Simulation summary

Within r2SCAN, rhombohedral LuNiF6 (R-3, no. 148) (remark: doubtful: the cell isn't fully relaxed) is found to have a volume per atom of 13.4 Å^3/atom.
Within LDA, rhombohedral Ge8SSe3Te4 (R-3m, no. 166) is found to have a computed E_g^dir of 0.153 eV.
Within rVV10, InGaSe2Te (Cm) (remark: without LO-TO splitting) is found to have a highest Γ-point phonon frequency of 268 cm-1.
Within MS-B86bl, CrB-type YCo is found to have a volume per atom of 20.2 Å^3/atom.
Within LDA, Sr2NiP (Amm2) (on the lattice of Ca2NiP) is found to have an average DOS within approximately ±0.2 eV of the Fermi level of 0.642 states/eV per atom and a Fermi velocity averaged over the Fermi surface of 2.727 10⁵ m/s.
Within r2SCAN, orthorhombic Pd6Pt2Ag (Immm, no. 71) is found to have a volume per atom of 15.2 Å^3/atom.
TaW4Ru (Cmm2) was studied in PBEsol, where its volume per atom equals 15.6 Å^3/atom.
Pb2CdS2Se (Cm) (+2% biaxial strain in the (001) plane) was studied in r2SCAN, where its low-frequency dielectric constant equals 40.6.
gamma-Si3N4 (Fd-3m, no. 227) ([001]–[110] shear strain: +3.6%) was studied in GFN1-xTB (tight binding), where its total energy per atom referenced to zero strain equals 7.502 meV per atom and its shear stress equals 7.397 GPa.
orthorhombic ordered Sr0.25Ca0.75S (Cmmm, no. 65) was studied in MACE-MPA-0 (machine-learned potential), where its softest optical mode frequency at q = 0 (negative if unstable) equals 97.59 cm-1.
trigonal CaAt2 (P-3m1, no. 164) was studied in PET-MAD-S 1.6+D3(BJ) (machine-learned potential), where its volume per atom equals 41.9 Å^3/atom.
TlHHfF6 (P1) was studied in DD-r²SCANH, where its computed E_g^dir equals 9.343 eV.
rhombohedral Mo2TiTe6 (R-3, no. 148) was studied in r²SCAN+rVV10, where its D_calc equals 7.061 g/cm3, its average distance from each atom to its closest neighbor equals 2.733 Å, its unit-cell edge length a equals 6.227 Å, its lattice constant c equals 21.12 Å and its average Mo-site bond length (6 nearest neighbors) equals 2.745 Å.
Within PBEsol, monoclinic Ga2BiSbS4 (P2, no. 3) is found to have a volume per atom of 21.8 Å^3/atom.
Sc4TiVNi6 (C2/m) was studied in PBEsol, where its average DOS within approximately ±0.4 eV of the Fermi level equals 0.871 states/eV per atom.
tetragonal KTaAs2 (I-42d, no. 122) (ε_biax = +1.6% in the (001) plane) was studied in PBEsol (remark: without LO-TO splitting), where its highest Γ-point phonon frequency equals 295 cm-1.